[Fe(NH3)3(H2O)3]2+ in water, oct., mult. = 5
functional: ωB97M-V/SMD//B3LYP-D4 with no outer waters
lowest Wiberg bond order from Fe to ammonia: 0.20
highest Wiberg bond order from Fe to ammonia: 0.21
Wiberg bond order from Fe to water: 0.13